First-principles data

compound & space group & functional & result \\
\hline
Ga$_{2}$Yb & P6/mmm & DFT (r2SCAN) & mean Bader charge (Yb) 1.35 e; mean Bader charge (Ga) -0.68 e \\
InNi$_{2}$Y$_{2}$ & P4/mbm & DFT (r2SCAN) & mean Bader charge (Y) 1.56 e; mean Bader charge (Ni) -1.18 e; mean Bader charge (In) -0.77 e \\
AgScGe & Pnma & DFT (r2SCAN) & mean Bader charge (Sc) 1.57 e; mean Bader charge (Ag) -0.44 e; mean Bader charge (Ge) -1.14 e \\
C$_{12}$H$_{24}$CaCl$_{2}$N$_{6}$O$_{7}$ & C2 & r2SCAN+rVV10 & mean Bader charge (Ca) 1.67 e; mean Bader charge (C) 0.67 e; mean Bader charge (O) -1.28 e; mean Bader charge (N) -1.27 e; mean Bader charge (H) 0.35 e; mean Bader charge (Cl) -0.76 e \\